{"formula": "wurtzite gallium nitride", "case": "Be–Fe defect pair (Be_{i}–Fe_{Ga}), charge 0, Cs symmetry, local vibrational mode: the 4th highest of 4 found about its light atoms, in a phonon gap", "xc": "r²SCAN", "KE(defect Be)/KE(mode)": 0.50, "fractional contribution to the mode kinetic energy from a Fe neighbour 2.04 Å away from the Be of the defect": 0.07, "angle between the c axis and the displacement of the defect Be atom [deg]": 89}
{"formula": "hexagonal lanthanum oxide", "sg": "P-3m1", "case": "H–H defect pair (H_{i}–H_{i}), charge 0, C2h symmetry, local vibrational mode: the 4th highest of 4, a hindered rotation of H2, far from harmonic", "xc": "r²SCAN", "proportion of the vibrational mode's kinetic energy carried by one atom of the defect's hydrogen pair": 0.50, "fraction of the mode's kinetic energy on the other of the two defect H atoms": 0.48, "angle of the mode eigenvector to the crystallographic c axis at one of the defect's two hydrogen atoms [deg]": 15}
{"formula": "zinc-blende aluminum arsenide", "sg": "F-43m", "case": "C incorporated on the As sublattice (C_{As}), charge -1, Td symmetry, local vibrational mode: the highest of 4, 3-fold degenerate", "xc": "r²SCAN", "KE(defect C)/KE(mode)": 0.83, "kinetic energy distribution (KED) fraction for the most strongly contributing of 4 Al atoms located 2.03 Å from the defect C": 0.04, "fraction of the mode's kinetic energy on an Al atom 2.03 Å from the defect's C (2nd largest fraction among 4 such atoms)": 0.04, "fraction of the mode's kinetic energy on an Al atom 2.03 Å from the defect's C (3rd largest fraction among 4 such atoms)": 0.04, "fraction of the mode's kinetic energy on one Al atom 2.03 Å from the defect C (4th largest among 4 such Al atoms)": 0.04}
{"formula": "2H-molybdenum disulfide", "sg": "P63/mmc", "case": "O–F defect pair (O_{S}–F_{S}), 2H polytype, at the measured lattice, charge -1, Cs symmetry, local vibrational mode: the 4th highest of 4, in a phonon gap", "xc": "r²SCAN", "KE(defect F)/KE(mode)": 0.76, "angle between the c axis and the displacement of the defect F atom [deg]": 74}
{"formula": "diamond-cubic Ge", "sg": "Fd-3m", "case": "As on Ge's site next to interstitial O, at the measured lattice, charge +1, C1 symmetry, local vibrational mode: the highest of 2, an asymmetric Ge-O-Ge stretch", "xc": "r²SCAN", "KE(defect O)/KE(mode)": 0.91, "fractional contribution to the mode kinetic energy from a Ge neighbour 1.76 Å away from the O of the defect": 0.05, "fractional contribution to the mode kinetic energy from a Ge neighbour 1.79 Å away from the O of the defect": 0.04, "angle of the mode eigenvector to a ⟨111⟩ axis at the defect's oxygen atom [deg]": 2}